First-principles data

Formula  Symmetry  Method  Remark  Result
LuNi4B  P6/mmm, hexagonal  r²SCAN  -  2p-projected electron count per B site in the occupied bands 2.7; occupied B 2p band center relative to the Fermi level -4.67 eV
Y3ScSi2C  Immm, orthorhombic  r²SCAN  metallic, and in good metals electrons carry most of the heat  K/μ 1.40; longitudinal wave speed c_L 6.46 km/s; transverse sound velocity 3.91 km/s; Debye-averaged speed of sound 4.32 km/s; Debye characteristic temperature 459 K; κ_min 1.0 W/mK
Mn2Ti2O7  C2/m, monoclinic  r²SCAN+U  -  hole effective mass perpendicular to the bc plane 1.2 mₑ; b-axis hole mass m_h,b 1.9 mₑ; c-axis hole mass m_h,c 4.5 mₑ
La2YMgFe  P4/mmm, tetragonal  r²SCAN  -  modulus of hydrostatic compression 37.1 GPa
Y2AuSn2  C2/m, monoclinic  r²SCAN  -  magnetic moment 0.06 μB/atom
Ca3Ac2PuN6  C2/m, monoclinic  r²SCAN  -  splitting between the top valence band and the next same-spin band 0.48 eV
In3UBr7  P1, triclinic  r²SCAN+U  -  m_e* at 7° from [1−10] 12 mₑ; effective mass m_n* for electrons 4° away from the c axis 22 mₑ
Mg4PtAu  P4/mmm  r²SCAN  -  mean Bader charge on magnesium atoms 1.50 e; mean Bader charge on platinum atoms -3.28 e; mean Bader charge on gold atoms -2.74 e